First-principles data

low-density amorphous InGaZnO₄ (5.24 g/cm³), O atom (bonded to 3 In and 1 Zn; 3.86 Å from the defect) at interstitial H (charge -1; as H on metal; nearest metals Zn at 1.6 Å, Zn at 2.6 Å, Ga at 2.7 Å, Zn at 3.1 Å and In at 3.1 Å) / LAK on r2SCAN geometries (remark: such values missed their lab check; a learned potential made the glass; usually not the lowest form at this charge; the sign means little, as η is near 1) / quadrupole coupling C_Q of ¹⁷O 2.27 MHz